HgSb4S8 [C2/c]
functional: r2SCAN+rVV10 shifted to the HSE06 gap
refractive index at long wavelengths: 3.21
electronic permittivity: 10.3
refractive index at 589 nm: 3.88
birefringence at long wavelengths: 0.387
birefringence at 589 nm: 0.690
onset of direct absorption at 1 per μm: 2.09 eV
experimental value: electronic permittivity = 7 (livingstonite, 295 K)

Rh2PdSb [I4/mmm]
functional: r2SCAN
electrons per atom (filled shells, Rh 4d): 8.5
band centre from the Fermi level (filled shells, Rh 4d): -2.43 eV
electrons per atom (filled shells, Pd 4d): 9.3
band centre from the Fermi level (filled shells, Pd 4d): -2.87 eV
electrons per atom (filled shells, Sb 5s): 1.5
band centre from the Fermi level (filled shells, Sb 5s): -10.69 eV

Cu3Ag [Pmmm]
functional: r2SCAN
elastic constant (C11): 197 GPa
elastic constant (C12): 136 GPa
elastic constant (C13): 103 GPa
elastic constant (C22): 146 GPa
elastic constant (C23): 140 GPa
elastic constant (C33): 168 GPa

GaTa2V2Se8 [Imm2]
functional: r2SCAN
mean Bader charge (Ga): 1.07 e
mean Bader charge (Ta): 1.71 e
mean Bader charge (V): 1.30 e
mean Bader charge (Se): -0.89 e

CuMnTeS [R3m]
functional: r2SCAN
mean Bader basin volume (Cu): 15.3 Å³
mean Bader basin volume (Mn): 14.6 Å³
mean Bader basin volume (Te): 34.8 Å³
mean Bader basin volume (S): 27.8 Å³

NaEuHgSb [F-43m]
functional: r2SCAN+rVV10 shifted to the HSE06 gap
direct absorption at 589 nm: 80 per μm
efficiency of an ideal solar cell 0.5 μm thick by direct absorption: 23.8 %

AgCO3 [C2/c]
functional: r2SCAN
distance to the next valence band of its spin: 0.00 eV

Rb4AgCl7 [C2/m]
functional: r2SCAN+rVV10
formation energy: -1.66 eV/atom